Calculated properties

r2SCAN run on NaMg3InS5 [C2/m] finished: r2SCAN-calculated ε_inf = 5.24
r2SCAN run on yttrium trichloride [R-3] finished: r2SCAN-calculated ε_inf = 2.77
r2SCAN run on Cs2RbCl3 [P4/mmm] finished: r2SCAN-calculated ε_inf = 2.72
r2SCAN run on lithium gallium disulfide [I-42d] finished: r2SCAN-calculated ε_inf = 4.64